Compound	Symmetry	System	Functional	Remark	Result
regular Si-Si bond near the SiO2/Si(001) interface (model 2)	-	1.9 Å into the Si from interface 1, total charge 0, reaction: Si-Si + NH3 → Si-NH2 + H-Si	HISS	one path at one site in one model; an end point may not be fully relaxed; the path dips below its start; not checked against measurements	ΔEIS vs. neutral site + NH3(g) 0.31 eV
AlN	-	K_Al center, charge -1, spin 1/2, about Cs symmetry, nucleus: Al with 4 N at 1.88 to 1.90 Å, 3.2 Å from the atom with the most spin, mean of 2 alike	PBEsol on HSE06 geometries	the isotropic part lacks core polarization	²⁷Al Fermi contact coupling A_iso 0.96 MHz; ²⁷Al anisotropic hyperfine constant b (A∥ = a + 2b) 0.44 MHz
Al8SbAs7	F-43m	interstitial N, an ordered alloy	G0W0 from r2SCAN + r2SCAN relaxation energies	a lower state may be missing; not converged with the cell's size; not checked against measurements	(1+/0) defect level above the top of the valence band 0.41 eV
Al,V-codoped polar orthorhombic HfO2 (Pca2₁) with 9.38% Al and 9.38% V on the cation sites	-	stress-free, one quasi-random Hf26Al3V3O64 cell	r2SCAN+rVV10	linear only in small fields	mean static relative permittivity at constant strain 35.9; static k value along the long a-axis at fixed strain 38.3; static relative permittivity εr along the b axis at constant strain 29.3; εc at fixed strain (static, polar axis) 40.2
amorphous In-Zn mixed oxide with a molar In-to-Zn ratio of 1:5	-	O atom (bonded to 2 In and 3 Zn; to 2 In and 2 Zn without the defect; 3.20 Å from the defect) at an O vacancy (charge +2; the missing O was bonded to 2 In and 2 Zn; nearest metals Zn at 2.3 Å, Zn at 2.4 Å, In at 2.4 Å, In at 2.7 Å and Zn at 2.9 Å)	r2SCAN	such values missed their lab check; a learned potential made the glass	¹⁷O C_Q -2.41 MHz; EFG asymmetry parameter η 0.43
wurtzite ZnO	P63mc	Li on Zn's site next to N on O's site, charge -1, spin 1/2, about C3v symmetry	HSE06	-	total lithium spin population 0.04 electrons; total nitrogen spin population 0.84 electrons; total oxygen spin population 0.07 electrons; total zinc spin population 0.04 electrons
CuCl(110)	-	ligand transfer Cl* + Zn(C2H5)2 → C2H5* + ZnCl(C2H5), which hands C2H5 to a top Cu atom (originally bonded to 3 Cl), 1.60 nm² cell	r2SCAN+rVV10	other bonds change too; the product has a lower form; the whole slab distorted, so it may not be the real surface	d_C-Cu (new bond, product) 2.00 angstrom
non-crystalline MgSiO3	-	one He atom, at one cell's bottleneck, in a ring of 2 Mg, 3 Si and 5 O atoms, centred 1.75 Å from the nearest atom of the undisturbed glass, closest contact He to O 2.10 Å	r2SCAN+rVV10	a learned potential made the glass	jump distance 3.2 angstrom; maximum displacement of any glass atom between the initial and final states of the hop 0.3 angstrom; Em of that single hop from its higher-energy site (coarser settings) 0.51 eV; migration energy Em for that individual jump from its deeper side, computed with coarser settings 0.63 eV
antipolar orthorhombic (Pbca) Hf0.5Zr0.5O2 doped with 6.25 cat.% Mg, charge-compensated by oxygen vacancies on 3.12% of the O sites	-	clamped to the polar phase's (001) plane at +2% biaxial strain, in its own lowest orientation, one quasi-random Hf15Zr15Mg2O62 cell	PBEsol	not checked against measurements	min(apc, bpc, cpc) 4.937 angstrom; bpc (apc ≤ bpc ≤ cpc) 5.141 angstrom; length of the longest pseudocubic cell edge 5.318 angstrom
RuSi	Pm-3m	Y_Si center, rich limits set by the pure elements or spontaneous vacancies, ignoring other compounds	optB86b-vdW on r2SCAN geometries	not checked against measurements	Y impurity formation energy in the Ru-rich limit, referenced to bulk Y 0.12 eV; Y impurity formation energy in the Si-rich limit, referenced to bulk Y 0.72 eV
N dangling bond (backed by three Ga) near the interface of SiO2 on the polar faces of Al0.25Ga0.75N	-	1.0 Å into the Al0.25Ga0.75N from interface 2, the N face, (000-1), of Al0.25Ga0.75N against SiO2, total charge 0, reaction: N-H + H′2 → N-H′ + HH′	HISS	one path at one site in one model; not checked against measurements	ΔE‡ (forward) 3.64 eV; reverse barrier 3.64 eV; total-energy change from initial to final state 0.00 eV
amorphous In-Zn mixed oxide with a molar In-to-Zn ratio of 1:3	-	O atom (bonded to 1 In and 3 Zn; 3.12 Å from the defect) at an O vacancy with one H 3.2 Å away (charge -1; as H on metal; the missing O was bonded to 4 Zn; the metals nearest to the vacant site are Zn at 1.5 Å, Zn at 1.6 Å, Zn at 2.0 Å, Zn at 2.7 Å and Zn at 3.2 Å)	r2SCAN	not checked against measurements; a learned potential made the glass; it may ionize in a larger cell; metals trap two of the electrons, and in HSE06 such forms are almost never as stable as charge +1; without the cell's charged background, about 0.2 eV higher per unit of positive charge; with the core hole its sign may differ	O 1s binding energy shift in the initial-state approximation, relative to the O mean in the pristine film 0.15 eV; initial-state oxygen 1s core-electron binding energy minus that of the same atom without the defect -0.02 eV
gas-phase abstraction Ti(N(CH3)2)2Cl2 + CH3 → Ti(N(CH3)2)2Cl + CH3Cl	-	-	ωB97X-D3(BJ)	-	Ti–Cl interatomic distance for the bond that reacts in the first reactant 2.23 angstrom; Mayer bond order of the reacting Ti-Cl bond in the first reactant 1.03; Hirshfeld partial charge on the Ti atom of the first reactant 0.45 e
beta-Ga2O3	C2/m	Hf on Ga's site next to Zn on Ga's site, charge +1, spin 1/2, on the Ga site with 4 O at a mean 1.84 Å and the Ga site with 6 O at a mean 2.00 Å, about C1 symmetry, nucleus: Ga with 6 O at 1.92 to 2.06 Å, 2.02 Å from the atom with the most spin	HSE06	the isotropic part lacks core polarization	⁶⁹Ga A-tensor eigenvalue of least magnitude -48.4 MHz; intermediate-magnitude principal value of the ⁶⁹Ga hyperfine tensor -48.5 MHz; largest-magnitude principal value of the ⁶⁹Ga hyperfine tensor -48.9 MHz
oxidation of the Si–Ge bond in SiGe (modeled by the cluster SiH(OH)2-GeH3) by H2O2 combined with NH3 in aqueous solution	-	3 further explicit waters, etchant at 1 mol/L, its parts already together, multistep oxidation	r2SCAN-D4/SMD//B3LYP-D4	this method missed its lab check	reactant-complex free energy at 25 °C, referenced to the free reactants 9.0 kJ mol⁻¹; Gibbs energy of activation for TS1 measured from the separated reactants (Si-O formation and H transfer, 25 °C) 33.4 kJ mol⁻¹; ΔG(INT) vs. separated reactants (adduct, 25 °C) 20.8 kJ mol⁻¹; ΔG_TS2 relative to the separated reactants, concerted Ge-O formation, Si-Ge and O-O scission and 2 H transfers, 25 °C 9.0 kJ mol⁻¹; ΔG of the product complex vs. separated reactants (25 °C) -445.8 kJ mol⁻¹
alpha-Al2O3	-	Y_Al-C_O pair, charge +1, spin 1/2, about C1 symmetry, nucleus: Al with 6 O at 1.84 to 1.97 Å, 2.88 Å from the atom with the most spin	HSE06	a lower, rearranged state exists	e²qQ/h of ²⁷Al 4.36 MHz; EFG asymmetry parameter η 0.76; integrated spin magnetization in the atom's Voronoi volume 0.006 electrons; s-orbital spin population in the atom's PAW sphere 0.002 electrons; p contribution to the site's PAW-sphere spin magnetisation 0.003 electrons; d-orbital spin population in the atom's PAW sphere 0.001 electrons
HfO4Zr	Pc	H_i-Y_Zr pair, polar orthorhombic phase, Hf and Zr in alternate (001) planes, charge -1, spin 1/2, about C1 symmetry, nucleus: Zr with 7 O at 2.05 to 2.25 Å, 3.53 Å from the atom with the most spin	r2SCAN on HSE06 geometries	this charge is never the stable one	integrated spin magnetization in the atom's Voronoi volume 0.022 electrons
interstitial O near the interface of amorphous HfO2 on amorphous InGaZn4O7	-	2.4 Å into the amorphous HfO2 from interface 1, bonded to 3 Hf + 1 O at charge +2, bonded to 4 Hf at charge -2	HISS	one site in one model; the defect moves or rebonds away from this site; its depth differs with its charge; the same calculation in HSE06 missed its lab check	defect effective U parameter centered on charge state +1 -1.66 eV
a-SiO2/β-Ga2O3(001)	-	O atom (bonded to 2 Si at 1.61 to 1.62 Å with an angle of 136°; 6.1 Å into the amorphous SiO2 from the interface) in a stack	r2SCAN ΔSCF on HSE06 geometries	atoms' shifts narrowly missed their lab check; one small model of the interface; includes this model's interface dipole	O 1s CLS vs. the average BE in the β-Ga2O3 interior 1.09 eV
4H-SiC	P63mc	N on C's site next to a vacancy of Si, on the hexagonal site of C and the quasi-cubic site of Si, net spin 1 μB at charge 0 and 2 μB at charge -1	r2SCAN	may be a broken-symmetry spin state; such values missed their lab check	emission FWHM at 0 K for electron capture in charge state 0 0.33 eV; full width at half maximum of the emission band at 0 K for hole capture at charge -1 0.33 eV
short-circuited W(110)/ZrO2(001)/W(110) capacitor with a polar Pca2_1 film	-	8 cation planes thick, bcc W strained to fit the film, abrupt single-domain model, polarization counted from cubic fluorite, with 1 O removed for each outermost cation at its top interface, polarized away from the top interface, at the interface that the polarization points toward	r2SCAN+rVV10	not checked against measurements	vertical distance between the outermost film cations and the electrode's surface plane 2.54 angstrom; rumpling of the electrode's first atomic plane 0.34 angstrom; areal charge density σ of the nearer electrode half from Bader analysis -0.07 e/nm²; Bader atomic charge averaged over the film's outermost O atoms -1.26 e; max. height of film O above the film's terminating cation layer 0.91 angstrom
adsorbate-free Co (0001) facet	-	Ti atom (bonded to 4 Cl, and to Co of the surface) of intact adsorbed TiCl4, coverage 1.19 per nm²	r2SCAN on r2SCAN+rVV10 geometries	-	ground-state Bader charge of Ti 1.64 e; Bader charge on Ti in the core-hole state, including the charge of the hole 1.28 e; m_spin at the Ti site (ground state) -0.67 μ_B; spin magnetic moment localised on the titanium site with the core-level vacancy present -2.19 μ_B; number of electrons gained by the adsorbate on core-hole formation from Bader analysis, which overestimates the charge transfer 1.27
conversion of [WO3(OH)]⁻ and C2H5NO2 into [WO2(C2H4NO2)(OH)2]⁻ in water	-	ligand, in any protonation state: acetohydroxamate	ωB97M-V/SMD//B3LYP-D4 with 12 explicit outer waters	not checked against measurements, and ωB97M-V/SMD's mean absolute error on binding constants is 2.5 log units	log Keq at 25 °C 5.4; standard Gibbs free energy of reaction at 25 °C -31.0 kJ mol⁻¹
bixbyite In2O3	Ia-3	As on O's site, net spin 1 μB at charge +2 and 0 μB at charge +1	HSE06	it has rearranged away from the named sites; one charge is never the lowest (negative U); the host also self-traps holes; such energies were too low in their lab check	vertical photoluminescence energy for hole capture at charge +1 0.75 eV; vertical valence-band-to-defect transition energy, initial charge +2 2.32 eV
vacuum-separated ZrO2 (001) slab containing 6 cation layers and constructed from the monoclinic structure (space group P21/c)	-	2×1 cell, bare, doped with 2 La for Zr and 1 O vacancy per 54 Å² cell, dopants in the middle layers	PBEsol on r2SCAN+rVV10 geometries	not checked against measurements; the doped film is only metastable	reaction energy for La doping that consumes hexagonal La2O3 and yields monoclinic ZrO2 0.352 eV per La; magnitude of the dopant-induced change in the vacuum potential step across the slab 0.33 eV
GaN	-	Fe_i center, charge +2, 4 unpaired electrons, no free-carrier scattering, 1e20 defects/cm³, averaged over directions	PBEsol (partly with r2SCAN force constants) + T-matrix and Boltzmann transport	the same calculation in r2SCAN missed its lab check on dopants that give free carriers; the defect's scattering is probably a little low; leaves out scattering by the defect's spin or reorientation	lattice contribution to thermal conductivity at 300 K including boundary scattering with Lb = 20 nm 13.5 W m-1 K-1; lattice contribution to thermal conductivity at 300 K including boundary scattering with Lb = 100 nm 25.9 W m-1 K-1; lattice contribution to thermal conductivity at 300 K including boundary scattering with Lb = 1000 nm 46.4 W m-1 K-1
Zn0.67Mg0.33O in the zinc blende structure with S on 4.17% of anion sites	-	stress-free, one quasi-random Zn32Mg16O46S2 cell	HSE06 on r2SCAN+rVV10 geometries	this method missed its lab check	calculated E_gap (counting any defect levels) 3.0 eV
amorphous oxide with a metal composition of In:Ga:Zn = 2:1:2	-	28 In atoms, defect-free, quenched sample 5	LAK on r2SCAN geometries	such values missed their lab check, which had only other elements; a learned potential made the glass	all-site mean magnitude of C_Q (e²qQ/h) for ¹¹⁵In 189 MHz; mean indium-115 quadrupolar coupling magnitude C_Q for the 17 atoms with 5 oxygen nearest neighbours 210 MHz; mean indium-115 quadrupolar coupling magnitude C_Q for the 9 atoms with 6 oxygen nearest neighbours 163 MHz
GaInO4Zn	R3m	Pt_Ga center, ordered model, neutral, 1 unpaired electron, 1e20 defects/cm³, averaged over directions	HSE06 (partly with r2SCAN force constants) + T-matrix and Boltzmann transport	the same calculation in r2SCAN missed its lab check; leaves out scattering by the defect's spin or reorientation; the real, disordered material conducts heat much less well	lattice contribution to thermal conductivity at 300 K including boundary scattering with Lb = 20 nm 4.74 W m-1 K-1; lattice contribution to thermal conductivity at 300 K including boundary scattering with Lb = 100 nm 7.37 W m-1 K-1; lattice contribution to thermal conductivity at 300 K including boundary scattering with Lb = 1000 nm 11.4 W m-1 K-1
gas-phase protolysis Cu(dmap)2 + (CH3)2NNH2 → Cu(CH3N(CH3)NH)(dmap) + Hdmap	-	Hdmap: 1-dimethylamino-2-propanol, dmap: 1-dimethylamino-2-propoxide	transition-state theory with Eckart tunneling on ωB97M-V//ωB97X-D3(BJ)	this method missed its lab check on rates	log10 per-collision reaction probability (HPL, 100 °C) -10.5; log10 per-collision reaction probability (HPL, 200 °C) -9.2; log10 per-collision reaction probability (HPL, 300 °C) -8.8; log10 per-collision reaction probability (HPL, 400 °C) -8.5
zinc-blende GeSi	F-43m	Co_Si center, an ordered alloy, charge -2, spin 3/2, about Td symmetry, nucleus: Co with 4 Ge at 2.36 Å, part of the defect and with the most spin	DD-PBE0 on HSE06 geometries	not checked against measurements	cobalt-59 electric quadrupole coupling constant eQV_zz/h 0.00 MHz
OH-terminated α-cristobalite SiO2(101) with 4.9 single Si-OH groups per nm²	-	band of the torsion of OH bonded to Hf (the lower in wavenumber of 2 such; one mode per cell) at the reacting site before the step O-Hf(C5H5)(OH)2* + H2O → O-Hf(OH)3* + CpH (earlier: HfCp(NMe2)3 binds at O-H and loses NMe2 as HNMe2, then H2O replaces the grafted group's NMe2 with OH, releasing HNMe2 (twice)), 1.6 nm² cell	PBEsol	such values missed their lab check in r2SCAN+rVV10; less sure, as it couples to atoms that were held	harm. freq. 512 cm⁻¹